Calculated properties

Formula, Space group, Functional, Result, experiment
Sr2Ga2Si2PN5, P1, MACE-MPA-0+D3(BJ) (machine-learned potential), shear modulus (Hill average) 48.09 GPa; Young's modulus (Hill average) 125.4 GPa; Poisson's ratio (Hill average) 0.304; longitudinal speed of sound in a polycrystal 6.064 km/s; transverse speed of sound in a polycrystal 3.219 km/s; elastic Debye temperature 443.6 K, -
Mg2CdZnSe3S, Cm, DFT (PBEsol), shear modulus (Hill average) 18.28 GPa; Young's modulus (Hill average) 49.35 GPa; highest zone-centre vibration of the computed cell 328.3 cm⁻¹; energy of mixing from Mg2CdZnSe4 and Mg2CdZnS4 in the I-42m structure 3.155 meV/atom; Poisson's ratio (Hill average) 0.350; longitudinal speed of sound in a polycrystal 4.361 km/s, -
Sc2RuNi, P4/mmm, DFT (PBEsol), shear modulus (Hill average) 63.62 GPa; Young's modulus (Hill average) 165.1 GPa; elastic constant C11 247.0 GPa; elastic constant C12 88.10 GPa; elastic constant C13 81.09 GPa; elastic constant C33 229.7 GPa, -
VAsP, C2/m, DFT (PBEsol), shear modulus (Hill average) 107.9 GPa; Young's modulus (Hill average) 259.9 GPa; Poisson's ratio (Hill average) 0.205; longitudinal speed of sound in a polycrystal 6.986 km/s; transverse speed of sound in a polycrystal 4.257 km/s; elastic Debye temperature 573.0 K, -
Li2CaMg3Au6, Cmmm, MACE-MPA-0 (machine-learned potential), shear modulus (Hill average) 16.90 GPa; Young's modulus (Hill average) 46.03 GPa; highest zone-centre vibration of the computed cell 282.1 cm⁻¹; energy of mixing from CaMgAu2 and LiMgAu2 in the P4/mmm structure 28.48 meV/atom; Poisson's ratio (Hill average) 0.362; longitudinal speed of sound in a polycrystal 2.835 km/s, -
KRbTiF4Cl2, Cm, PBE0, shear modulus (Hill average) 7.48 GPa; Young's modulus (Hill average) 19.16 GPa; highest zone-centre vibration of the computed cell 600.6 cm⁻¹; energy of mixing from Rb2TiF4Cl2 and K2TiF4Cl2 in the C2/m structure 2.233 meV/atom; Poisson's ratio (Hill average) 0.280; longitudinal speed of sound in a polycrystal 2.983 km/s, -
InGaV2O8, C2/m, PBEsol+U, shear modulus (Hill average) 49.57 GPa; Young's modulus (Hill average) 126.0 GPa; highest zone-centre vibration of the computed cell 934.7 cm⁻¹; energy of mixing from InVO4 and GaVO4 in the Cmcm structure -0.754 meV/atom; Poisson's ratio (Hill average) 0.272; longitudinal speed of sound in a polycrystal 5.872 km/s, -
LaGaSe2, Pm, MACE-MPA-0 (machine-learned potential), shear modulus (Hill average) 30.30 GPa; Young's modulus (Hill average) 76.69 GPa; Poisson's ratio (Hill average) 0.265; longitudinal speed of sound in a polycrystal 3.971 km/s; transverse speed of sound in a polycrystal 2.245 km/s; elastic Debye temperature 253.2 K, -
Mg6NbV2Pb3, C2/m, MACE-MPA-0 (machine-learned potential), shear modulus (Hill average) 22.97 GPa; Young's modulus (Hill average) 60.45 GPa; Poisson's ratio (Hill average) 0.316; longitudinal speed of sound in a polycrystal 3.683 km/s; transverse speed of sound in a polycrystal 1.910 km/s; elastic Debye temperature 230.2 K, -
Ga2TaNbO8, P2, DFT (PBEsol), shear modulus (Hill average) 83.90 GPa; Young's modulus (Hill average) 221.9 GPa; Poisson's ratio (Hill average) 0.322; longitudinal speed of sound in a polycrystal 6.730 km/s; transverse speed of sound in a polycrystal 3.446 km/s, -
K2PtSe2, Cmc21, SevenNet-0 (machine-learned potential), shear modulus (Hill average) 11.74 GPa; Young's modulus (Hill average) 30.40 GPa; Poisson's ratio (Hill average) 0.295; longitudinal speed of sound in a polycrystal 2.846 km/s; transverse speed of sound in a polycrystal 1.534 km/s; elastic Debye temperature 166.5 K, -
TaNb2, Cmmm, PET-MAD-S 1.6 (machine-learned potential), shear modulus (Hill average) 21.89 GPa; Young's modulus (Hill average) 61.77 GPa; Poisson's ratio (Hill average) 0.411; longitudinal speed of sound in a polycrystal 3.608 km/s; transverse speed of sound in a polycrystal 1.402 km/s; elastic Debye temperature 179.8 K, -
CaWO4, P2/c, DFT (PBEsol), shear modulus (Hill average) 33.88 GPa; Young's modulus (Hill average) 89.40 GPa; Poisson's ratio (Hill average) 0.319; longitudinal speed of sound in a polycrystal 4.507 km/s; transverse speed of sound in a polycrystal 2.322 km/s, "CaWO4 (I41/a): Young's modulus = 96 GPa; CaWO4 (tetragonal, I41/a): shear modulus = 37.18 GPa (295 K, Hill average of measured adiabatic single-crystal elastic constants), Poisson's ratio = 0.293 (295 K, Hill average of measured adiabatic single-crystal elastic constants), longitudinal speed of sound = 4.553 km/s (295 K, Hill average of single-crystal elastic constants), transverse speed of sound = 2.465 km/s (295 K, Hill average of single-crystal elastic constants)"
LaAgO3, Ama2, SevenNet-l3i5 (machine-learned potential), shear modulus (Hill average) 35.14 GPa; Young's modulus (Hill average) 93.06 GPa; Poisson's ratio (Hill average) 0.324; longitudinal speed of sound in a polycrystal 4.621 km/s; transverse speed of sound in a polycrystal 2.357 km/s; elastic Debye temperature 315.5 K, -
ZnThN2, Pmmn, PET-OMat-S+D3(BJ) (machine-learned potential), shear modulus (Hill average) 44.68 GPa; Young's modulus (Hill average) 117.4 GPa; highest zone-centre vibration of the computed cell 585.6 cm⁻¹; Poisson's ratio (Hill average) 0.314; longitudinal speed of sound in a polycrystal 4.321 km/s; transverse speed of sound in a polycrystal 2.252 km/s, -
MgZrCo, Cmcm, PET-OMat-S (machine-learned potential), shear modulus (Hill average) 20.87 GPa; Young's modulus (Hill average) 56.94 GPa; Poisson's ratio (Hill average) 0.364; longitudinal speed of sound in a polycrystal 4.337 km/s; transverse speed of sound in a polycrystal 2.003 km/s; elastic Debye temperature 253.7 K, -